Calculated properties

| Crystal | System | Functional | Remark | Result |
|---|---|---|---|---|
| Σ35 (513)[11-2] symmetric tilt grain boundary in diamond-cubic Ge | - | DFT (r2SCAN) | - | closest Ge-Ge contact distance 2.42 Å |
| interstitially incorporated O2 molecule in amorphous-phase InGaZnO4 | at a site beside a void where it rests at charge 0 as a triplet O2 molecule, with O bonded to Zn at 2.47 Å, and O bonded to In at 2.52 Å, In at 2.59 Å, Fermi level at the conduction band minimum, against O2 gas | DD-PBE0 | a learned potential made the glass; not checked against measurements, and a related check on crystals missed; without dispersion; one site in one model | ΔEf (charge 0) 1.34 eV; ΔEf (charge -1) 0.00 eV; ΔEf (charge -2) -1.07 eV |
| La-substituted wurtzite Al0.75Sc0.25N (16.7% cation-site substitution) | (0001) thin film under -1% biaxial strain, one quasirandom Al28Sc12La8N48 supercell, monodomain state | DFT (r2SCAN) | the same calculation in r2SCAN+rVV10 missed its lab check | d33,f along the film normal 7.28 pm/V |
| bare (110) face of tungsten | reaction AlEt3 → C6H14Al* + H* (by C-H scission; AlEt3 = triethylaluminium) at a full inhibitor layer of (dimethylamino)trimethylsilane (bound by SiMe3(NMe2) → SiC5H14N* + ½ H2; 2.0 per nm²), supercell area of 1.48 nm² | optB88-vdW//r2SCAN+rVV10 | not checked against measurements; the top may be a constrained point on the way into the layer | ΔETS (vs. separated reactants) -0.07 eV; inhibitor-induced shift in transition-state energy (inhibited minus uninhibited surface, each at its best site) 1.67 eV |
| amorphous SiO2 with an OH coverage of 4.1 nm⁻² | etch step (*O)2Si(OH)2 + HF(g) → (*O)SiF(OH)2 + *OH (HF breaking the Si-O back bond, with a neighbouring group of the surface as the proton's relay), initial first coordination shell of one Si: four O neighbors at 1.60, 1.63, 1.64, 1.64 Å, in-plane cell area 1.45 nm² | ωB97M-V//r2SCAN+rVV10 | not checked against measurements; one patch of a glass that a learned potential made; one site of one small amorphous model; the surface is metastable, as it has a lower form | binding energy of the reactant on the surface before reaction (negative if bound) -0.64 eV; energy change from the separated reactants to the product -0.56 eV; best-site reaction energy, ΔEr, with the separated reactants as the zero of energy -0.76 eV |
| dissociation of adsorbed CH3CH2CH2 into adsorbed CH3CH2CH and H on Mo/N-terminated β-Mo2N(001) | - | rev-vdW-DF2 | not checked against measurements | surface reaction energy ΔE, each adsorbate in its own cell -0.20 eV |
| reaction of Si(OH)3-NH2 (SiN cluster model) with liquid water to break the Si-N bond | no further explicit waters, etchant at 1 mol/L, associative path | r2SCAN-D4/SMD//B3LYP-D4 | this method missed its lab check; ωB97M-V's Si-N barriers are far below those from measured etch rates | Gibbs free energy of activation ΔG‡ at 25 °C for the greatest climb from the reactants or any previously reached minimum 77.0 kJ/mol; base-10 logarithm of the per-bond Eyring rate (s⁻¹) in neat water at 25 °C -0.7 |
| HfF2 + H⁺ + 2e⁻ channel in the electron ionization of gas-phase HfHF2 | - | ωB97M-V//ωB97X-D3(BJ) | not checked against measurements; the spin-orbit correction may lower a closed shell slightly too much | thermodynamic threshold energy at 0 K 16.34 eV |